Cl<sub>6</sub>K<sub>2</sub>LaRb [R3], uniaxial [0001] strain of +1.5%
functional: r²SCAN
E(ε) − E(0): 0.240 meV per atom
uniaxial tensile stress (negative in compression): 0.144 GPa

CuGaPd<sub>2</sub> [P4/mmm]
functional: AM05
ΔH<sub>f</sub>: -0.51 eV per atom

tetragonal GeP
functional: OFR2
electronic DOS in a window of about ±0.2 eV centered on the Fermi energy: 0.202 states/eV per atom
average electron speed at the Fermi level: 14.93 10⁵ m/s

AlLaO<sub>3</sub> [Imma]
functional: HSE
ΔH<sub>f</sub>: -3.44 eV per atom
lab value: AlLaO3 (perovskite, R-3c): formation enthalpy = -1801.6 kJ/mol (298 K)

AlGeRe [P4/nmm], in the unit cell of ReAlSi
functional: HSE
theoretical min. direct gap: 1.506 eV

Al<sub>3</sub>GeRu<sub>4</sub> [P4/mmm]
functional: r²SCAN
elastic constant C<sub>33</sub>: 370.3 GPa
elastic constant C<sub>44</sub>: 102.9 GPa
Voigt-Reuss-Hill Poisson ratio ν<sub>VRH</sub>: 0.291
longitudinal wave speed c<sub>L</sub> in a polycrystal: 6.523 km/s
S-wave velocity of the polycrystalline material: 3.538 km/s
θ<sub>D</sub>^el: 496.1 K

PbClI [Pnma]
functional: GLLB-SC
theoretical E<sub>gap</sub>: 4.66 eV

BaO<sub>6</sub>Ta<sub>2</sub> [P-31m]
functional: MN12-L
hole effective mass m<sub>h</sub>* harmonically averaged over directions: 1.120 mₑ